DFT results

Within DFT (r2SCAN), a self-trapped electron in DyNiBi [F-43m] (remark: no self-trapped carrier was found) is found to have an EST of 0.00 eV. Within r2SCAN+rVV10, electron self-trapping in W3Se4S2 [P-6m2, #187] (remark: The perfect crystal gains by a distortion that a defect or a carrier set off in another calculation, so it is probably unstable at 0 K, and these numbers are for the undistorted form; no self-trapped carrier was found) is found to have an EST of 0.00 eV. Within DFT (r2SCAN), a self-trapped hole polaron in WBa2O3F4 [Cc, #9] is found to have an EST of 1.47 eV, a height of the level above the top of the valence band of 3.77 eV and an energy cost of the lattice distortion of 2.30 eV. Within r2SCAN+rVV10, a self-trapped hole in CdZn3Te4 [P-43m] (remark: no self-trapped carrier was found) is found to have an EST of 0.00 eV. A self-trapped hole polaron in ScY5N6 [C2/m, #12] was studied in DFT (r2SCAN) (remark: no self-trapped carrier was found), where its EST equals 0.00 eV. Within r2SCAN+rVV10, a self-trapped hole polaron in Bi3LaTe6 [P2_1/m, #11] (remark: no self-trapped carrier was found) is found to have an EST of 0.00 eV. Within r2SCAN+rVV10, a self-trapped hole polaron in C2H10N2O6P2Zn2 [P2_1/c, #14] is found to have an EST of 0.74 eV, a height of the level above the top of the valence band of 2.96 eV and an energy cost of the lattice distortion of 2.22 eV. Within DFT (r2SCAN), a self-trapped hole polaron in Hf2Y2O5Se2 [I4/mmm, #139] (remark: no self-trapped carrier was found) is found to have an EST of 0.00 eV. A self-trapped hole polaron in Ta3LiO8 [C2/c, #15] was studied in DFT (r2SCAN), where its EST equals 0.77 eV, its height of the level above the top of the valence band equals 2.18 eV, its energy cost of the lattice distortion equals 1.41 eV and its activation energy for hopping equals 0.33 eV. Within DFT (r2SCAN), electron self-trapping in cubic antiperovskite Ca3GeO (remark: no self-trapped carrier was found) is found to have an EST of 0.00 eV. A self-trapped hole polaron in K2ZrB2O6 [R-3m, #166] was studied in DFT (r2SCAN), where its EST equals 0.45 eV, its height of the level above the top of the valence band equals 1.56 eV, its energy cost of the lattice distortion equals 1.11 eV and its activation energy for hopping equals 0.22 eV. Within DFT (r2SCAN), a self-trapped hole polaron in PbAs2O6 [P-31m, #162] (remark: no self-trapped carrier was found) is found to have an EST of 0.00 eV. Electron self-trapping in HfCa2O4 [Pbam, #55] was studied in DFT (r2SCAN), where its EST equals 0.07 eV, its energy level below the conduction band minimum equals 0.79 eV and its energy cost of the lattice distortion equals 0.72 eV. Within r2SCAN+rVV10, electron self-trapping in Re3TlSe4Cl2 [P-1, #2] (remark: no self-trapped carrier was found) is found to have an EST of 0.00 eV. A self-trapped electron in ZnSeO3 [Pnma] was studied in DFT (r2SCAN), where its EST equals 1.12 eV, its energy level below the conduction band minimum equals 3.33 eV, its energy cost of the lattice distortion equals 2.21 eV and its activation energy for hopping equals 1.01 eV. A self-trapped hole polaron in ScBi3O6 [R-3, #148] was studied in DFT (r2SCAN), where its EST equals 0.35 eV, its height of the level above the top of the valence band equals 1.15 eV, its energy cost of the lattice distortion equals 0.80 eV and its activation energy for hopping equals 0.12 eV. Electron self-trapping in Cd2GeP4 [Pnma, #62] was studied in DFT (r2SCAN) (remark: no self-trapped carrier was found), where its EST equals 0.00 eV. Within DFT (r2SCAN), a self-trapped hole polaron in ZrK2Ge2O7 [C2/c, #15] is found to have an EST of 1.11 eV, a height of the level above the top of the valence band of 2.66 eV, an energy cost of the lattice distortion of 1.55 eV and an activation energy for hopping of 0.09 eV. Electron self-trapping in α-bismuth tetratitanate was studied in DFT (r2SCAN), where its EST equals 0.02 eV, its energy level below the conduction band minimum equals 0.62 eV and its energy cost of the lattice distortion equals 0.60 eV. Within r2SCAN+rVV10, a self-trapped hole polaron in C16H12K2O6 [P2_1/c, #14] is found to have an EST of 0.71 eV, a height of the level above the top of the valence band of 1.79 eV and an energy cost of the lattice distortion of 1.08 eV. Within DFT (r2SCAN), a self-trapped hole polaron in Na2LuMoO8P [Ibca, #73] is found to have an EST of 0.95 eV, a height of the level above the top of the valence band of 2.46 eV and an energy cost of the lattice distortion of 1.51 eV. Within DFT (r2SCAN), electron self-trapping in BeLiN [P2_1/c, #14] (remark: no self-trapped carrier was found) is found to have an EST of 0.00 eV. Electron self-trapping in ordered Cd0.2Zn0.8Se [I-4m2, #119] was studied in DFT (r2SCAN) (remark: no self-trapped carrier was found), where its EST equals 0.00 eV. Within r2SCAN+rVV10, a self-trapped hole in SrTe2F10 [C2/c] is found to have an EST of 1.39 eV, a height of the level above the top of the valence band of 3.95 eV and an energy cost of the lattice distortion of 2.56 eV.